DFT results

PBEsol predicts that Na2NiSe2 (sodium nickel selenide) [Cmc2_1] has a transverse acoustic velocity vT in polycrystalline form of 1.904 km s⁻¹ and a θD from the mean sound velocity of 230.4 K.
HSE06 gives Al5GaP5As [P1] a transverse acoustic velocity vT in polycrystalline form of 4.197 km s⁻¹ and a θD from the mean sound velocity of 504.1 K.
MACE-MPA-0 (machine-learned potential) gives La2Zn2SiGe [C222_1] a transverse acoustic velocity vT in polycrystalline form of 2.805 km s⁻¹ and a θD from the mean sound velocity of 324.9 K.
PET-MAD-S 1.6+D3(BJ) (machine-learned potential) predicts that BeZnCuGaS4 [I-4] has a transverse acoustic velocity vT in polycrystalline form of 3.179 km s⁻¹ and a θD from the mean sound velocity of 407.9 K.
MACE-MPA-0 (machine-learned potential) predicts that Mn12SiGe3 [Pm-3m] has a transverse acoustic velocity vT in polycrystalline form of 2.869 km s⁻¹ and a θD from the mean sound velocity of 419.2 K.
EAM (force field) gives Ni4CuAg2 [Cmcm] a transverse acoustic velocity vT in polycrystalline form of 1.980 km s⁻¹ and a θD from the mean sound velocity of 280.5 K.
SOGGA predicts that KNa2Au3C6 [C2/m] has a transverse acoustic velocity vT in polycrystalline form of 2.052 km s⁻¹ and a θD from the mean sound velocity of 252.5 K.
PET-OMAD-S (machine-learned potential) predicts that Cd2Si2As3P [C2] has a transverse acoustic velocity vT in polycrystalline form of 2.605 km s⁻¹ and a θD from the mean sound velocity of 304.5 K.
r2SCAN gives Ga4PBiSb2 [P-42m] a transverse acoustic velocity vT in polycrystalline form of 2.441 km s⁻¹ and a θD from the mean sound velocity of 268.1 K.
r2SCAN gives La4Pd3Rh intermetallic [Cm] a transverse acoustic velocity vT in polycrystalline form of 1.518 km s⁻¹ and a θD from the mean sound velocity of 174.4 K.
r2SCAN gives La2Ga2Te2SeS [Pm] a transverse acoustic velocity vT in polycrystalline form of 2.203 km s⁻¹ and a θD from the mean sound velocity of 243.0 K.
r2SCAN predicts that Tl3Sb2AsTe6 [C2/m] has a transverse acoustic velocity vT in polycrystalline form of 1.688 km s⁻¹ and a θD from the mean sound velocity of 173.7 K.
MACE-MPA-0 (machine-learned potential) gives CrPd5Ru3 intermetallic [Imm2] a transverse acoustic velocity vT in polycrystalline form of 2.686 km s⁻¹ and a θD from the mean sound velocity of 366.2 K.
PBEsol predicts that MnRu5Ga4 [P4/mmm] has a transverse acoustic velocity vT in polycrystalline form of 3.244 km s⁻¹ and a θD from the mean sound velocity of 456.0 K.
PBEsol gives MoCoRhCu [I-4m2] (remark: doubtful: it relaxed to a cell whose proportions differ from the given one's by over 8%) a transverse acoustic velocity vT in polycrystalline form of 3.109 km s⁻¹ and a θD from the mean sound velocity of 447.1 K.
MACE-MPA-0 (machine-learned potential) predicts that Ba4Ga6Al8SiGe [I-42m] has a transverse acoustic velocity vT in polycrystalline form of 2.432 km s⁻¹ and a θD from the mean sound velocity of 283.2 K.
PET-OMat-S (machine-learned potential) predicts that InGa3As2Sb2 [Cm] has a transverse acoustic velocity vT in polycrystalline form of 2.298 km s⁻¹ and a θD from the mean sound velocity of 248.9 K.
PET-OMAD-S+D3(BJ) (machine-learned potential) predicts that Sr3In3SnGe2H3 [R3] has a transverse acoustic velocity vT in polycrystalline form of 2.237 km s⁻¹ and a θD from the mean sound velocity of 268.2 K.
PET-MAD-S 1.6 (machine-learned potential) predicts that NbV3Rh4In2 intermetallic [Amm2] has a transverse acoustic velocity vT in polycrystalline form of 2.525 km s⁻¹ and a θD from the mean sound velocity of 340.1 K.
PET-OMAD-S (machine-learned potential) gives La4Zn4SiGe3 [Imm2] a transverse acoustic velocity vT in polycrystalline form of 2.659 km s⁻¹ and a θD from the mean sound velocity of 312.3 K.
PET-OMat-S (machine-learned potential) predicts that Fe9Al7In5 intermetallic [P1] has a transverse acoustic velocity vT in polycrystalline form of 2.702 km s⁻¹ and a θD from the mean sound velocity of 361.4 K.
PET-OMAD-S (machine-learned potential) predicts that Ba3Mg3Cu2Au intermetallic [P-6] has a transverse acoustic velocity vT in polycrystalline form of 1.251 km s⁻¹ and a θD from the mean sound velocity of 139.0 K.
PET-OMat-S (machine-learned potential) gives Rb2Cu2Mn2Te3S [C2] (remark: not the ground state) a transverse acoustic velocity vT in polycrystalline form of 1.459 km s⁻¹ and a θD from the mean sound velocity of 159.4 K.
PET-MAD-S 1.6 (machine-learned potential) gives Cs4Pb4I3Cl9 [Pm] a transverse acoustic velocity vT in polycrystalline form of 1.244 km s⁻¹ and a θD from the mean sound velocity of 123.7 K.